Calculated properties

a shorted capacitor of tetragonal (P4mm) PbTiO3 (001) on SrO-ended SrRuO3(001) and under Pd(001) (17 cation planes thick, ending in TiO2, cubic perovskite SrRuO3 and fcc Pd strained to fit the film, abrupt single-domain model) was studied in LDA on r2SCAN+rVV10 geometries (remark: not checked against measurements), where its ΔE (Pup state minus P_down state) equals 0.08 J m⁻².